First-principles data

- methylated a-SiO$_2$ (SiOCH model) with 2.8 Si-CH$_3$ and 1.4 OH per nm², reaction O-H* + Hf(NMe2)4 → O-Hf(NMe2)3* + HNMe2 (Hf(NMe2)4 = tetrakis(dimethylamido)hafnium) at a full inhibitor layer of acetic acid (bound by AcOH + OH* → C2H3O2* + H2O; 0.7 per nm²), 1.45 nm² periodic slab, gas held at 10 Pa: transition-state theory on r2SCAN+rVV10 (remark: not checked against measurements; from a constrained structure, not a true saddle; one patch of a glass that a learned potential made; the slab may have a lower form; the top may be a constrained point on the way into the layer; with estimated vibrations) activation energy of the reaction from the adsorbed state, from the local Arrhenius slope at 250 °C 0.58 eV, log10 A (s⁻¹), reaction from the adsorbed state, 250 °C 9.9, log10 k$_{fwd}$ (k$_{fwd}$ in s⁻¹, adsorbed reactant) at 250 °C 4.3, log10 of the back-reaction rate constant in s⁻¹ at 250 °C -0.7, decadic logarithm of the reaction probability per incident molecule at 250 °C -8.2
- a-Si$_3$N$_4$ with 4.3 NH$_2$/nm² and 4.3 NH/nm², reaction NH2* + OctSH → C8H17S* + NH3 (OctSH = 1-octanethiol), 2.33 nm² periodic slab, gas held at 10 Pa: transition-state theory on HSE06-D3(BJ)//r2SCAN+rVV10 (remark: r2SCAN+rVV10 missed its lab check on sticking probabilities; its edge-sharing tetrahedra may be unusually reactive; one patch of a glass that a learned potential made; the slab has a lower form) activation energy of the reaction from the adsorbed state, from the local Arrhenius slope at 250 °C 1.16 eV, log10 k$_{fwd}$ (k$_{fwd}$ in s⁻¹, adsorbed reactant) at 250 °C 0.7, log10 of the back-reaction rate constant in s⁻¹ at 250 °C 0.7, decadic logarithm of the reaction probability per incident molecule at 250 °C -8.0